DFT results

CaYCuSe3 (#63) by HSE06 with spin–orbit coupling => undoped conductivity over relaxation time (a, 900 K) 0.00013 ×10¹⁸ per Ω m s, undoped conductivity over relaxation time (b, 900 K) 4.9e-05 ×10¹⁸ per Ω m s, undoped conductivity over relaxation time (c, 900 K) 8.1e-05 ×10¹⁸ per Ω m s
antimony selenide (#167), holes by HSE06 with spin–orbit coupling => highest power factor over relaxation time (300 K) 4.1 ×10¹⁰ W/(m K² s), highest power factor over relaxation time (600 K) 9.9 ×10¹⁰ W/(m K² s), highest power factor over relaxation time (900 K) 14 ×10¹⁰ W/(m K² s)